crystal & system & method & remark & min. E$_{seg}$, E(most stable segregation site) − E(most stable site in bulk Rh) [eV] \\
\hline
Co solute at the Rh Σ5(210)[001] STGB (fcc) & solute coverage 1.24 atoms/nm² & RPBE & the same calculation in r2SCAN missed its lab check & -0.21 \\